Calculated properties

| Formula | Space group | Case | Method | Work function [eV] |
|---|---|---|---|---|
| yttrium monochloride | R-3m, rhombohedral | 2D sheet, number of layers: 1 | r2SCAN+rVV10 | 4.7 |